DFT results

compound	space group	system	theory	remark	result
intermediate formed when Ru(CH₃)₂Cl₂ undergoes gas-phase ligand exchange with Al(CH₃)₃ to yield Ru(CH₃)₃Cl and Al(CH₃)₂Cl	-	triplet, with both the old and the new bonds	ωB97X-D3(BJ)	-	Ru-Cl distance (bond that the reaction breaks) 2.65 Å; Ru-Cl Mayer bond order (bond that the reaction breaks) 0.39; Al-C distance (bond that the reaction breaks) 2.17 Å; Al-C Mayer bond order (bond that the reaction breaks) 0.48; Ru-C distance (bond that the reaction forms) 2.22 Å; Ru-C Mayer bond order (bond that the reaction forms) 0.63
reaction Ru(dmbd)(CO)3* → Ru(dmbd)(CO)2* + CO* on Al-terminated RuAl(100) precovered with 4.3 C2H5 per nm²	-	1.61 nm² cell, dmbd: 2,3-dimethylbutadiene	harmonic transition-state theory on optB88-vdW//rev-vdW-DF2	the same calculation in rev-vdW-DF2 missed its lab check on clean surfaces' barriers; the saddle has no imaginary mode on a rigid slab; may be too fast, as any rise to the separated fragments isn't counted	log10 of the forward rate constant in s⁻¹ (200 °C) -1.5; log10 of the forward rate constant in s⁻¹ (300 °C) 0.4; log10 of the forward rate constant in s⁻¹ (400 °C) 1.8; log10 of the reaction probability per collision from the gas (300 °C, if the layer doesn't block it) -11.0
amorphous In-Ga-Zn oxide (In:Ga:Zn = 5:1:6)	-	O atom (bonded to 4 Zn; 3.37 Å from the defect) at interstitial H (charge -1; as H on metal; nearest metals Zn at 1.6 Å, Zn at 1.7 Å, In at 3.1 Å, In at 3.4 Å and Zn at 3.4 Å)	LAK on r2SCAN geometries	such values missed their lab check; a learned potential made the glass; usually not the lowest form at this charge; includes a lasting rearrangement of the glass	quadrupole coupling C_Q of ¹⁷O 2.76 MHz
amorphous SiO₂ with 2.1 OSiMe3 and 2.1 OH groups per nm²	-	one impact of a neutral 25 eV Ar atom, incident along the normal, on a line that passes 1.65 Å from H 1.5 Å above the top and 0.92 Å from O 1.2 Å below the top, slab at 0 K	PBEsol on r2SCAN geometries	not checked against measurements; one trajectory, not a mean; a learned potential made the glass	lasting energy change (of the relaxed slab holding the Ar and whatever left it, at rest, over the untouched slab and the free projectile) 2.91 eV
RhAl	Pm3̄m	vacancy-mediated Si diffusion, on Al's site, paired with a vacancy of Al	DFT-r2SCAN	-	Bader charge of Si (in the lowest state) 0.70 e; magnetic moment of Si (in the lowest state) 0 μB; relaxation volume (in the lowest state) -7.9 Å³; shortest Si-Rh distance (in the lowest state) 2.49 Å; shortest Si-Al distance (in the lowest state) 2.99 Å
polar orthorhombic HfO₂	Pca2₁	C–Si complex (C_O–Si_Hf), charge +2, at a 4-fold site of O, C1 symmetry, local vibrational mode: the highest of 3, shared by the defect's C and Si	DFT-r2SCAN	its lab check passed, but had no case like this; the structure may be metastable in r2SCAN	harmonic wavenumber 953 cm-1; harmonic wavenumber (96-site cell, one k-point) 962 cm-1; harmonic wavenumber (¹³C in place of ¹²C at the defect's C) 933 cm-1; harmonic wavenumber (³⁰Si in place of ²⁸Si at the defect's Si) 948 cm-1
a-GeSe	-	reaction Ge-Ge + H2 → Ge-H + H-Ge of one molecule with one Ge-Ge bond, at one 2.5 Å bond picked for a low product, with the attacked Ge bonded to 3 Se and 1 Ge, and the leaving Ge to 4 Ge at angles of 82°, 107° and 112° to the bond	r2SCAN on r2SCAN+rVV10 geometries	barely checked against measurements; a learned potential made the glass; probably about 0.2 eV too low, to judge by coupled cluster on molecules	transition-state energy (relative to the free gas and the empty glass) 1.99 eV; activation barrier (from the molecule's lowest state beside the bond) 1.51 eV
loss of one H atom from adsorbed CH₃NC(CH₃)NC to the Co(0001) surface, leaving CH₂NC(CH₃)NC* and H*	-	-	optB88-vdW//rev-vdW-DF2	not checked against measurements	reaction energy (each species adsorbed separately) 0.17 eV
amorphous In-Ga oxide (In:Ga = 2:1)	-	O atom (neighbours Ga at 2.10 Å (which has 5 O), In at 2.13 Å (6 O), In at 2.15 Å (6 O), In at 2.22 Å (6 O)), defect-free, quenched sample 5, 1 eV broadening, energy scale calibrated to ZnO's measured peak	r2SCAN with a full core hole	not checked against measurements; a learned potential made the glass	peak cross-section of the O K-edge absorption (1st of 3 peaks) 1.23 Mb; peak cross-section of the O K-edge absorption (2nd of 3 peaks) 0.77 Mb; peak cross-section of the O K-edge absorption (3rd of 3 peaks) 0.77 Mb
theta-Al₂O₃	C2/m	F–N complex (F_O–N_O), charge -1, spin 1/2, on the O site with 3 Al at a mean 1.83 Å and the O site with 4 Al at a mean 1.93 Å, about C1 symmetry, nucleus: N with 4 Al at 1.81 to 1.91 Å, part of the defect, 4.23 Å from the atom with the most spin	DD-PBE0 on HSE06 geometries	this charge is never the stable one	isotropic ¹⁴N hyperfine coupling a 1.75 MHz; axial ¹⁴N hyperfine coupling b (A∥ = a + 2b) 0.14 MHz; quadrupole coupling eQVzz/h of ¹⁴N -0.58 MHz; net spin on the atom (in its Voronoi cell) 0.002 electrons
4H-SiC	P63mc	Al on Si's site next to Mg on Si's site, 4H polytype, charge 0, spin 3/2, on the hexagonal site of Si and the quasi-cubic site of Si, about Cs symmetry, nucleus: Al with 4 C at 1.96 to 1.99 Å, part of the defect, 1.96 Å from the atom with the most spin	PBEsol on HSE06 geometries	the isotropic part lacks core polarization	isotropic ²⁷Al hyperfine coupling a -5.94 MHz; axial ²⁷Al hyperfine coupling b (A∥ = a + 2b) 0.98 MHz
CH₃CH₂OH(a) → CH₃CH₂O(a) + H(a) on Ru(0001) precovered with 1.3 2,3-dimethylbutadiene/nm²	-	1.59 nm² cell, dmbd: 2,3-dimethylbutadiene	harmonic transition-state theory on r2SCAN+rVV10//rev-vdW-DF2	the same calculation in rev-vdW-DF2 missed its lab check on clean surfaces' barriers; any barrier to entering the layer is left out	log10 of the reaction probability per collision from the gas (300 °C, if the layer doesn't block it) -0.7